Calculated properties

* Al4 As4 Ga1 In1 N2 (#12): DFT (r2SCAN) volume 15.4 Å³ per atom
* Hf3 In1 O1 (#63): MACE-MPA-0 (machine-learned potential) volume 17.6 Å³ per atom